NaVS2 (C2/m) (+3% biaxial strain in the (001) plane) was studied in DFT (PBEsol), where its longest S bond length in the first coordination shell equals 2.452 angstrom and its strain along the (001) plane normal equals -2.236 %.
Within DFT (PBE), orthorhombic PbSnSTe (No. 59) (under uniaxial strain of +2.4% in the [001] direction) (remark: doubtful) is found to have a longest S bond length in the first coordination shell of 3.125 angstrom.
Within PBE+D3(BJ), WMo3S8 (Imm2) (+1% biaxial strain in the (010) plane) is found to have a longest S bond length in the first coordination shell of 2.414 angstrom and a strain along the (010) plane normal of -0.325 %.
orthorhombic ordered Cd0.5Hg0.5S0.5Te0.5 (No. 25) (-0.5% (001) biaxial strain) was studied in DFT (PBE), where its longest S bond length in the first coordination shell equals 2.646 angstrom and its strain along the (001) plane normal equals 0.720 %.
Within rev-vdW-DF2, WMo3S4Se4 (Pm) (-1% biaxial strain in the (001) plane) is found to have a longest S bond length in the first coordination shell of 2.417 angstrom and a strain along the (001) plane normal of 0.479 %.
Within r2SCAN+D3(BJ), orthorhombic NbW3S8 (No. 44) is found to have a longest S bond length in the first coordination shell of 2.455 angstrom.
TaVS5 (Pm) (at 6 GPa) was studied in DFT (PBEsol), where its longest S bond length in the first coordination shell equals 2.377 angstrom and its volume change equals -12.72 %.
Within r2SCAN meta-GGA, anhydrite (calcium sulphate) (No. 63) (under uniaxial strain of +0.8% in the [100] direction) is found to have a longest S bond length in the first coordination shell of 1.476 angstrom and a mean strain normal to the load axis of -0.106 %.
Within rev-vdW-DF2, orthorhombic ordered PbS0.125Se0.875 (No. 38) (under uniaxial strain of +2% in the [100] direction) is found to have a longest S bond length in the first coordination shell of 3.174 angstrom and a mean strain normal to the load axis of -0.126 %.
orthorhombic ordered Cd0.25Zn0.75S0.5Te0.5 (No. 35) (under uniaxial strain of +1% in the [001] direction) was studied in r2SCAN meta-GGA, where its longest S bond length in the first coordination shell equals 2.570 angstrom and its mean strain normal to the load axis equals -0.368 %.
Within DFT (PBEsol), monoclinic Mg5HgSTe2Se3 (No. 8) (+1.2% (100) biaxial strain) is found to have a longest S bond length in the first coordination shell of 2.526 angstrom and a strain along the (100) plane normal of -1.420 %.
orthorhombic MgPbS2 (No. 59) (under uniaxial strain of +2% in the [100] direction) was studied in DFT (PBEsol), where its longest S bond length in the first coordination shell equals 3.046 angstrom and its mean strain normal to the load axis equals -0.558 %.